r²SCAN+rVV10 run on P6/mmm VB2(10-11) on a P63/mmc Ti3AlC2(0001) substrate finished: interface separation energy = 4.64 J m⁻², minimum interfacial distance = 2.18 Å, contact potential difference Φ(VB2) − Φ(Ti3AlC2) = -0.0877 eV
r²SCAN+rVV10 run on Im-3m Fe(110) on a F-43m BeS(110) substrate (remark: this method failed a lab check: work of separation) finished: interface separation energy = 1.63 J m⁻²